## α-Al₂O₃ in R3̄c, F_O–Zn_Al center, charge +1, spin 1/2, about C1 symmetry, nucleus: O with 3 Al at 1.84 to 1.95 Å and 1 Zn at 1.91 Å, 2.78 Å from the atom with the most spin
r2SCAN on HSE06 geometries results
¹⁷O NQCC: 2.72 MHz
N↑ − N↓ in the atom's Voronoi cell: 0.044 electrons